Sc5Co4Sn [P4/mmm] by r2SCAN meta-GGA => L* 75, redness (a*) 0.00, CIE b* -3, C* (CIELAB color) 3
Sr2CuAuP2 [P-6m2] by r2SCAN meta-GGA => shear modulus μ 41.9 GPa, modulus of elasticity in tension 105 GPa, Poisson's ratio σ 0.25, ρ 6.25 g/cm3, bulk modulus B 69.0 GPa, Ranganathan–Ostoja-Starzewski anisotropy index 0.20